formula  space group  measured  theory  bulk modulus [GPa]
β-gallium sesquioxide  -  bulk modulus 202 GPa (β)  r2SCAN+rVV10  186
LuAlO3 (lutetium orthoaluminate)  P63cm  -  r2SCAN meta-GGA  192